Ac₃O₄Br in P4/mmm, #123 | DFT (PBEsol) (remark: without LO-TO splitting) | top zone-centre optical mode: 494 cm-1
AlNb₂Sb₃ in P4̄m2, #115 | r2SCAN meta-GGA | formation energy from the elements: -0.3 eV/atom